Computed values

When AlCo2Nb (P4/mmm, #123) is calculated with MACE-MPA-0 (machine-learned potential), the frequency of the lowest Γ-point optical mode (negative values denote imaginary frequencies) is 129.0 1/cm.

When Ta2HfC3 (Cmcm, #63) is calculated with PET-OMat-S (machine-learned potential), the frequency of the lowest Γ-point optical mode (negative values denote imaginary frequencies) is 132.4 1/cm.

We ran MACE-MPA-0 (machine-learned potential) on TaScO4 (I4_1md, #109) and found that its frequency of the lowest Γ-point optical mode (negative values denote imaginary frequencies) is 99.75 1/cm.

When TiNbSi4 (Amm2) is calculated with PET-OMat-S (machine-learned potential), the frequency of the lowest Γ-point optical mode (negative values denote imaginary frequencies) is 147.4 1/cm.

We ran PET-OMAD-S (machine-learned potential) on YLuPCl (R3m, #160) (remark: doubtful: it relaxed to a cell whose proportions differ from the given one's by over 8%) and found that its frequency of the lowest Γ-point optical mode (negative values denote imaginary frequencies) is 91.78 1/cm.

When Mg2SnSiN4 (I-4) is calculated with GGA-PBEsol, the frequency of the lowest Γ-point optical mode (negative values denote imaginary frequencies) is 225.8 1/cm.

When AlNiCoTi (P4mm, #99) is calculated with PET-OMat-S (machine-learned potential), the frequency of the lowest Γ-point optical mode (negative values denote imaginary frequencies) is 157.3 1/cm.

We ran Stillinger-Weber (force field) on HgCd4SSe4 (R3m, #160) and found that its frequency of the lowest Γ-point optical mode (negative values denote imaginary frequencies) is 36.73 1/cm.

When Al3CuCo (P3m1, #156) is calculated with GGA-PBEsol, the frequency of the lowest Γ-point optical mode (negative values denote imaginary frequencies) is 179.8 1/cm.

We ran EAM (force field) on Ti2TaMo3 (Cmmm) and found that its frequency of the lowest Γ-point optical mode (negative values denote imaginary frequencies) is 48.39 1/cm.

We ran GGA-PBE on Mg3ZnIn2 (P-62m) and found that its frequency of the lowest Γ-point optical mode (negative values denote imaginary frequencies) is 67.13 1/cm.

We ran PET-MAD-S 1.6+D3(BJ) (machine-learned potential) on Sb2SSeTe (R3m, #160) and found that its frequency of the lowest Γ-point optical mode (negative values denote imaginary frequencies) is 59.83 1/cm.

We ran MACE-MPA-0 (machine-learned potential) on VReB4 (P-6m2) and found that its frequency of the lowest Γ-point optical mode (negative values denote imaginary frequencies) is 150.8 1/cm.

When TaScC2 (R-3m, #166) is calculated with PET-OMAD-S (machine-learned potential), the frequency of the lowest Γ-point optical mode (negative values denote imaginary frequencies) is 192.9 1/cm.

When FeMnTe2 (P-3m1, #164) is calculated with PET-OMat-S (machine-learned potential), the frequency of the lowest Γ-point optical mode (negative values denote imaginary frequencies) is 137.1 1/cm.

We ran MACE-MPA-0+D3(BJ) (machine-learned potential) on Mg2CaI6 (C2/m, #12) and found that its frequency of the lowest Γ-point optical mode (negative values denote imaginary frequencies) is 39.13 1/cm.